Simulation summary

crystal; system; functional; interatomic distance d_Si–N from the defect Si, averaged over 3 adjacent N atoms [Å]
w-aluminium nitride; (Si_Al + Hf_Al) complex, charge state 0, C1 symmetry; PBEsol at r2SCAN's lattice; 1.831